Simulation summary

The neutral scandium vacancy in ScFeZn₄ [F4̄3m] (24-atom supercell) was studied in DFT (PBEsol), where its average outward displacement of the defect's nearest neighbors equals -0.033 angstrom and its maximum host-atom displacement equals 0.039 angstrom.
Within DFT (PBEsol), CuFeI₄ [C2] is found to have a maximum spin magnetic moment on a single atom of 3.438 μ_B.
The (101̄0) surface plane of LiRhSe₂ [P3̄m1] (16.3-Å-thick slab) was studied in MS2 (remark: doubtful: it includes the strain energy of another functional's geometry), where its γ_surf equals 0.86 J m-2.
Within PET-OMAD-S (machine-learned potential), a zirconium-on-titanium substitution in HfTiGe₄ [C2/m] (1-in-6 replacement) is found to have a ΔE_sub of -0.24 eV.
Tl substituting for In in Cu2InAlSe4 [I-42m] (1 in 4) was studied in vdW-DF-cx (remark: doubtful: it includes the strain energy of another functional's geometry), where its ΔE_sub equals 0.86 eV.
Within r2SCAN meta-GGA, BaLa₂S₄ [Cmcm] is found to have an a-axis length of 4.230 angstrom, a lattice parameter b of 13.96 angstrom and a length of lattice vector c of 13.99 angstrom.
The (112̄0) surface plane of BaPtZnIn [R3m] (9.0-Å-thick slab) was studied in DFT (PBEsol) (remark: doubtful), where its DOS near E_F (about ±0.2 eV) equals 0.616 states/eV per atom.
Neutral carbon at an interstitial site in Ag₅Al₇ [Pm] (24-atom host supercell, Al-rich regime) was studied in vdW-DF3-opt2 (remark: doubtful: it includes the strain energy of another functional's geometry), where its energy of formation equals 1.37 eV.
Within DFT (PBEsol), W3Te4 [R-3] is found to have a ΔH_f of -0.04 eV atom⁻¹.
The (100) surface plane of TiMoVO₆ [P4₂nm] (7.0-Å-thick slab) was studied in MACE-MPA-0 (machine-learned potential), where its γ_surf equals 0.78 J m-2.
Mg₂Ru₂P [P4/mbm] was studied in HSE06 hybrid DFT, where its calculated band gap E_g equals 0.00 eV.
Within r2SCAN meta-GGA, In₂AlGaP₂As₂ [P2] is found to have a bulk modulus of 72 GPa.
A film, in (110) orientation, of TiRhAs (thickness ≈ 8 Å, indices referred to the ordered cell, P substituted for the outermost As) was studied in HSE03, where its electron affinity (EA) equals 3.70 eV.
Within r2SCAN meta-GGA, Mn substituting for Ni in Ni4Cu5 [I4/mmm] (1 in 12) is found to have an a-axis length of 7.507 angstrom, a length of lattice vector c of 3.545 angstrom, an average distance from the dopant site to its 12 nearest neighbors of 2.513 angstrom and a lattice volume change on a per-atom basis of 1.018 %.
Within r²SCAN+rVV10, PtSSe [P3m1] is found to have a DOS near E_F (about ±0.4 eV) of 0.100 states/eV per atom.
Within DFT (PBEsol), the (110) surface of Pt3Ni7 [Pmm2] (8.4 Å film) is found to have a γ_surf of 2.04 J m-2.